First-principles data

Calculations on CuInAl2Ga2O8 (Imm2) with BEEF-vdW (remark: doubtful: it includes the strain energy of another functional's geometry) yield an energy of mixing from CuInAl4O8 and CuInGa4O8 in the F-43m structure of 4.301 meV/atom. Calculations on WCu (P63/mmc) with DFT-PBEsol yield a density of states within about 0.2 eV of the Fermi level of 1.057 states/eV per atom, a mean Fermi velocity of 2.979 10⁵ m/s, a Drude plasma energy (mean over directions) of 4.651 eV, a Drude plasma energy (in the basal plane) of 4.502 eV, a Drude plasma energy (along c) of 4.936 eV and a resistivity times mean free path, ρλ (mean over directions) of 8.134 10⁻¹⁶ Ω m². With DFT-r2SCAN, we obtain for Ta10MoW (C2/m) a shortest distance from Mo to its first shell of neighbours of 2.783 Å and a longest distance from Mo to its first shell of neighbours of 2.855 Å. With rVV10, we obtain for ordered GeS1.5Se0.5 (Pm) ((100) biaxial strain, ε = -1%) a volume of 21.0 Å³/atom. With MACE-MPA-0 (machine-learned potential), we obtain for ordered Mg0.5Zn0.5O (I-42d) a volume of 12.3 Å³/atom. Calculations on Fr2NbSeCl5 (I4mm) (uniaxial strain ε = -3% along [001]) with DFT-PBEsol yield a volume of 31.4 Å³/atom. With mBEEF, we obtain for SiP (I4mm) a density of states within about 0.2 eV of the Fermi level of 0.178 states/eV per atom and a mean Fermi velocity of 15.36 10⁵ m/s. Calculations on CaGa2O4 (Fd-3m) with r²SCAN+rVV10 yield an energy of formation of -2.42 eV/atom.